crystal	case	functional	remark	result
gaseous Ga(NMe2)	name: (dimethylamido)gallium	binary-encounter-Bethe (BEB) theory on G0W0 levels//ωB97X-D3(BJ)	this method missed its lab check	σ_max (total electron-impact ionization) 12.2 Å²
gaseous Mo(NtBu)2(NMe2)	name: bis(tert-butylimido)(dimethylamido)molybdenum	binary-encounter-Bethe (BEB) theory on G0W0 levels//ωB97X-D3(BJ)	not checked against measurements	σ_max (total electron-impact ionization) 43.4 Å²; E(σ_max) for electron-impact ionization 72 eV
gaseous Mo(CO)5(thf)	name: pentacarbonyl(tetrahydrofuran)molybdenum	binary-encounter-Bethe (BEB) theory on Hartree-Fock orbitals with an ωB97M-V threshold	not checked against measurements	σ_max (total electron-impact ionization) 28.9 Å²; E(σ_max) for electron-impact ionization 87 eV
gaseous c-C4H7F	name: fluorocyclobutane	binary-encounter-Bethe (BEB) theory on G0W0 levels//ωB97X-D3(BJ)	this method missed its lab check	σ_max (total electron-impact ionization) 11.3 Å²
gaseous Zr(SH)3	name: tris(sulfanyl)zirconium	binary-encounter-Bethe (BEB) theory on G0W0 levels//ωB97X-D3(BJ)	not checked against measurements	σ_max (total electron-impact ionization) 18.1 Å²; E(σ_max) for electron-impact ionization 60 eV
gaseous SiFBrI	name: bromofluoroiodosilyl radical	binary-encounter-Bethe (BEB) theory on Hartree-Fock orbitals with an ωB97M-V threshold	this method missed its lab check	σ_max (total electron-impact ionization) 12.2 Å²
gaseous InF(NH2)	name: amidofluoroindium	binary-encounter-Bethe (BEB) theory on Hartree-Fock orbitals with an ωB97M-V threshold	this method missed its lab check	σ_max (total electron-impact ionization) 7.27 Å²
gaseous CaH	name: calcium monohydride	binary-encounter-Bethe (BEB) theory on Hartree-Fock orbitals with an ωB97M-V threshold	this method missed its lab check	σ_max (total electron-impact ionization) 6.83 Å²
gaseous SiHBr2I	name: dibromoiodosilane	binary-encounter-Bethe (BEB) theory on G0W0 levels//ωB97X-D3(BJ)	this method missed its lab check	σ_max (total electron-impact ionization) 17.2 Å²
gaseous TeH(OMe)	name: hydrido(methoxo)tellurium	binary-encounter-Bethe (BEB) theory on G0W0 levels//ωB97X-D3(BJ)	this method missed its lab check	σ_max (total electron-impact ionization) 10.5 Å²
gaseous TaCl4(NC4H8)	name: tetrachloro(pyrrolidino)tantalum	binary-encounter-Bethe (BEB) theory on G0W0 levels//ωB97X-D3(BJ)	not checked against measurements	σ_max (total electron-impact ionization) 31.2 Å²; E(σ_max) for electron-impact ionization 70 eV
gaseous GeMe3(NH2)	name: aminotrimethylgermane	binary-encounter-Bethe (BEB) theory on G0W0 levels//ωB97X-D3(BJ)	this method missed its lab check	σ_max (total electron-impact ionization) 16.3 Å²
gaseous B(vinyl)	name: vinylboron	binary-encounter-Bethe (BEB) theory on G0W0 levels//ωB97X-D3(BJ)	this method missed its lab check	σ_max (total electron-impact ionization) 7.26 Å²
gaseous IrMe3	name: trimethyliridium	binary-encounter-Bethe (BEB) theory on G0W0 levels//ωB97X-D3(BJ)	not checked against measurements	σ_max (total electron-impact ionization) 18.7 Å²; E(σ_max) for electron-impact ionization 68 eV
gaseous GeH(NH2)	name: amidohydridogermanium	binary-encounter-Bethe (BEB) theory on Hartree-Fock orbitals with an ωB97M-V threshold	this method missed its lab check	σ_max (total electron-impact ionization) 6.77 Å²
gaseous HSCH2CH2SH	name: 1,2-ethanedithiol	binary-encounter-Bethe (BEB) theory on G0W0 levels//ωB97X-D3(BJ)	this method missed its lab check	σ_max (total electron-impact ionization) 14.2 Å²